According to DFT-r2SCAN, Cs5GeSb2As [Pnma] (temperature: 300) has a c-axis phonon thermal conductivity κph at room temperature (Boltzmann transport equation, r²SCAN meta-GGA) of 0.15 W/(m·K). At the r2SCAN+rVV10 level, Hg2CdZnS4 [Pmn2_1] (temperature: 300) shows a c-axis phonon thermal conductivity κph at room temperature (Boltzmann transport equation, r²SCAN meta-GGA) of 0.75 W/(m·K). According to r2SCAN+rVV10, Tm2TeS2 [Immm] (temperature: 300) has a c-axis phonon thermal conductivity κph at room temperature (Boltzmann transport equation, r²SCAN meta-GGA) of 2.59 W/(m·K). At the r2SCAN+rVV10 level, SrPb4Se5 [I4/m] (temperature: 300) shows a c-axis phonon thermal conductivity κph at room temperature (Boltzmann transport equation, r²SCAN meta-GGA) of 1.42 W/(m·K).